Task: estimate the PBE0-D3(BJ) result for the gas-phase reaction Ga(MeCp)3 → Ga(MeCp)2 + MeCp.
Answer: shortest Ga–C bond distance to the departing ligand in the reactant 2.020 Å, upper end of the range of Ga–C distances to the leaving ligand in the optimized reactant structure 3.382 Å, total Wiberg-Mayer bond order to the leaving ligand 0.90, relaxed force constant (1/compliance constant) of the scissile bond 165 N/m, Bader fragment charge of the leaving ligand before dissociation -0.44 e and vertical electronic dissociation energy (unrelaxed fragments) 309 kJ mol⁻¹